Simulation summary

Calculations on orthorhombic K2LiAlP2 (space group Ibam) with HSEsol yield a net magnetization of 0.00 Bohr magnetons per atom.
With r2SCAN, we obtain for cubic ReTeSe (space group F-43m) a net magnetization of 0.00 Bohr magnetons per atom.
With r2SCAN, we obtain for tetragonal V3Ni6C2 (space group I4/mmm) (remark: the magnetic order is undecided) a net magnetization of 0.00 Bohr magnetons per atom.
With r2SCAN, we obtain for monoclinic GdScTa2B6 (space group Pm) a net magnetization of 0.00 Bohr magnetons per atom.
Calculations on tetragonal RbCu2VO5 (space group P4mm) with r2SCAN yield a net magnetization of 0.00 Bohr magnetons per atom.
With PBE, we obtain for Cs2CuBSe3 (space group C2/c) a net magnetization of 0.00 Bohr magnetons per atom.
With r²SCAN+U, we obtain for rhombohedral CoMn2TeO6 (space group R3) a net magnetization of 0.30 Bohr magnetons per atom.
With r²SCAN+U, we obtain for tetragonal Na2HgMoF4 (space group I4/m) a net magnetization of 0.00 Bohr magnetons per atom.